DFT results

Cs3Cl2Br in P-3m1, trigonal
functional: r²SCAN
volume per atom: 44.8 Å³/atom

galena (PbS) in Fm-3m, +2% biaxial strain in the (111) plane
functional: PBEsol
strain energy per atom: 5.139 meV atom⁻¹
average in-plane stress (σxx + σyy)/2 (tensile > 0): 1.538 GPa

Mo2RhPt in Pmmm, orthorhombic
functional: r²SCAN
volume per atom: 14.8 Å³/atom

Sn3O4 (tritin tetroxide) in P21/c, monoclinic
functional: r2SCAN+rVV10
shortest center-to-vertex distance in the O coordination polyhedron: 2.062 angstrom
maximum first-shell O–neighbour separation r_max: 2.109 angstrom

Bi4S5Te in C2/m
functional: r2SCAN+SOC
formation enthalpy: -0.19 eV per atom

MgGa2SnO6 in R3, rhombohedral
functional: PBEsol
C13: 105.4 GPa
C33: 283.5 GPa
C44: 74.34 GPa
Poisson's ratio (Voigt–Reuss–Hill average): 0.301
longitudinal wave speed cL in a polycrystal: 6.989 km s⁻¹
S-wave velocity of the polycrystalline material: 3.731 km s⁻¹

La5C in R-3m
functional: r2SCAN+SOC
density of states N(E) averaged over approximately EF ± 0.2 eV: 0.986 states/eV per atom

Ir2Cu3Al3 in P-62m
functional: SCAN+rVV10
density of states N(E) averaged over approximately EF ± 0.2 eV: 0.269 states/eV per atom

TiCuGe in P4/nmm
functional: LDA
density of states N(E) averaged over approximately EF ± 0.2 eV: 0.499 states/eV per atom

Ag3SeF in R3
functional: PBEsol
remark: doubtful
low-frequency dielectric constant: 15.8

Hf2InS in R3m
functional: PBEsol
density of states N(E) averaged over approximately EF ± 0.2 eV: 0.460 states/eV per atom
mean Fermi speed: 4.583 10⁵ m/s
polycrystalline shear modulus in the Voigt-Reuss-Hill approximation: 50.19 GPa
polycrystalline Young's modulus (Hill): 132.2 GPa
C11: 166.6 GPa
C12: 76.54 GPa

Ca2RuZn3 in R-3m
functional: WC
density of states N(E) averaged over approximately EF ± 0.4 eV: 0.513 states/eV per atom

Ta3Ru in P4/mmm, tetragonal
functional: PBEsol
formation enthalpy: -0.26 eV per atom

ordered Al0.4In0.2Ga0.4As in Cm, monoclinic
functional: HISS
directional harmonic mean hole mass ⟨1/mh*⟩⁻¹: 0.236 m_e
enthalpy of mixing ΔH_mix from the Imm2 end members Al3Ga2As5 and In3Ga2As5: 4.105 meV atom⁻¹

NbRhSi in F-43m, cubic
functional: LDA
lowest zone-center optical phonon frequency (negative if imaginary): 257.6 cm^-1

K2AuBr2Cl2 in Cmmm, orthorhombic, -1.5% biaxial strain parallel to (001)
functional: HSE06
remark: without LO-TO splitting
highest Γ-point phonon frequency: 269 cm^-1